Simulation summary

- SrZnBiH (P3m1): r²SCAN energy of formation -0.63 eV/atom
- Ti3Au2Al (P4/mmm): r²SCAN unscreened plasma energy of free electrons 4.61 eV, least unscreened plasma energy over polarisations 3.00 eV, lowest plasmon 12.85 eV, sunlight absorbed by an opaque piece 42 %, daylight through a 10 nm film 25 %, width of hyperbolic range 0.00 eV
- Y4Pt3Cu (Pm): r²SCAN elastic constant (C11) 144 GPa, elastic constant (C12) 92.7 GPa, elastic constant (C13) 70.7 GPa, elastic constant (C22) 145 GPa, elastic constant (C23) 83.7 GPa, elastic constant (C33) 122 GPa
- C16H20N2OS (P-1): HSE theoretical band gap 4.07 eV
- RuV3S6 (P6322): r²SCAN bulk modulus 80 GPa
- Tl3Bi2NpSe6 (C2/m): r²SCAN+rVV10 electron mass (at 11° from [10−1]) 0.15 m_e, electron mass (along b) 0.34 m_e, electron mass (at 16° from [101]) 0.41 m_e
- SrAuF6 (P-1): HSE theoretical least direct gap 2.61 eV, theoretical band gap with spin-orbit coupling 2.52 eV
- La5Pt6 (Cmmm): r²SCAN plasma frequency 3.66 eV, rms Fermi velocity 4.42 ×10⁵ m/s, resistivity times mean free path 17.8 ×10⁻¹⁶ Ω m², lowest plasma frequency 3.28 eV, highest plasma frequency 3.96 eV, resistivity times mean free path along best axis 16.1 ×10⁻¹⁶ Ω m²
- Mg(VO)2(PO4)2·4H2O (I4/m): r²SCAN+U Curie Weiss temperature -0.41 K
- TiRuCl6 (P31m): r²SCAN+SOC valence spin splitting 2 meV, conduction spin splitting 0.00 meV
- In2S3 (R-3): r²SCAN+SOC valence spin splitting 0.00 meV, valence spin splitting coefficient α 0.00 eV Å, conduction spin splitting 0.00 meV, conduction spin splitting coefficient α 0.00 eV Å
- Mg2HfCo9 (R-3m): r²SCAN states at Fermi level with spin-orbit coupling 0.88 per eV per atom, cohesive energy with spin-orbit coupling 4.29 eV/atom